DFT results

Task: estimate the DFT-r2SCAN result for ReCu2Cl6(100) (#34) (slab: large).
Answer: ΔE_ads(CO) at the r²SCAN level -0.83 eV

Task: estimate the r²SCAN+rVV10 result for NiAs-type CrSb (P63/mmc).
Answer: bulk modulus B_0 80 GPa

Q: What does r²SCAN+rVV10 give for BiPb2Sr(041) (#63)?
A: The E_vac − E_F is 3.7 eV.

Task: estimate the DFT-r2SCAN result for NiFe3NbSc (#160).
Answer: mass per unit volume 7.32 g/cm^3, energy relative to the most stable decomposition products 68 meV atom⁻¹, atomisation energy per atom 4.97 eV/atom and total DOS at the Fermi energy 0.66 per eV per atom

Q: What does r²SCAN+rVV10 give for TcMo4As4 (#87)?
A: The formation energy from the elements is -0.3 eV/atom.

Task: estimate the DFT-r2SCAN result for the (101) surface of Y5Os4Ge10 (P4/mbm).
Answer: E_vac − E_F 4.0 eV

Q: What does DFT-r2SCAN give for Ba7Ta6O21 (C2/m)?
A: The net spin moment is 0.0 μB/atom.

Q: What does DFT-HSE06 give for Al2BeSiO6 (#2)?
A: The theoretical lowest direct bandgap is 5.44 eV.

Q: What does DFT-r2SCAN give for the neutral V_O defect in HfSc7La8O24 (#2) (O-rich)?
A: The E_form is 6.4 eV.

Q: What does r²SCAN+D4 give for Ac7O8Te2 (#139)?
A: The formation energy from the elements is -3.3 eV/atom.

Q: What does DD-r²SCANH with spin-orbit coupling give for In2Zn4O7 (#194)?
A: The difference between the lowest direct and fundamental band gaps (E_dir − E_g) in DD-r2SCANH is 0.00 eV.

Task: estimate the DFT-r2SCAN result for GaNa3O3(100) (#14).
Answer: γ_surf 0.6 J/m²